Computed values

## NaSrFeF6 (space group P212121), element: Na
r²SCAN results
avg. E_bind of Na in the lattice: 5.42 eV atom⁻¹
average open-circuit voltage (OCV) for full sodium removal: 5.42 V
volume change upon sodium uptake relative to the sodium-free structure: 7.0 %
ΔE vs. competing phases (all Na extracted): 8 meV atom⁻¹
cathode specific energy vs. Na metal: 518 Wh/kg